We ran HSE on trigonal ordered Mg0.75Zn0.25S (P3m1, #156) and found that its calculated band gap is 3.9 eV.
When KSbSe2 (Cc) is calculated with HSE, the calculated band gap is 2.1 eV.